Calculated properties

1. C14H4S12 [P-1]: HSE06+D3(BJ) mean electron mass 2.51 m_e
2. indium fluoride In2F3 [C2/m]: r2SCAN lattice constant a 15.19 Å, lattice constant b 4.284 Å, lattice constant c 5.997 Å, density 5.291 g/cm³, mean distance to the nearest neighbour 2.226 Å, β of the conventional cell 112.8 °